Formula  Space group  System  Method  ΔE$_{f}$ [eV/atom]  observed
boron nitride (BN)  Pbam, No. 55  -  HSE06+D3  -1.30  BN (phase not stated): formation enthalpy -252.4 kJ/mol (298 K)
Mg3VO4  Cmmm  -  r²SCAN  -2.78  -
ZrSi$_{2}$N$_{4}$  R$\bar{3}$, No. 148  -  r²SCAN  -1.37  -
CuScS2  P3m1  -  HSE  -1.49  -
PtWSe$_{4}$  P312, No. 149  -  rev-vdW-DF2  -0.44  -
Co$_{2}$Hf$_{2}$NbN$_{5}$  P2$_{1}$/m, No. 11  -  r²SCAN  -1.08  -
Ti$_{2}$VO$_{4}$  P1, No. 1  -  r2SCAN+U  -2.83  -
WZn$_{3}$As$_{4}$  P$\bar{1}$, No. 2  -  r2SCAN+rVV10  -0.08  -
Sc$_{2}$ReOs$_{4}$IrB$_{2}$  P4/mbm, No. 127  -  r²SCAN  -0.52  -
CrWO4  I41md  -  HSE  -2.13  -
V$_{5}$W$_{2}$B$_{4}$C$_{5}$  P$\bar{6}$m2, No. 187  non-spin-polarized  r²SCAN  -0.51  -
Ba$_{2}$OsC$_{2}$  Cmc2$_{1}$, No. 36  -  r²SCAN  -0.03  -
InAl$_{3}$N$_{4}$  Pna2$_{1}$, No. 33  -  r²SCAN  -1.23  -
Co$_{5}$NiPt$_{2}$  P4/mmm, No. 123  -  r²SCAN  -0.08  -
FeSnAs  Fmmm  -  r2SCAN+rVV10  0.15  -
Al2Ge  Imma  -  r²SCAN  0.08  -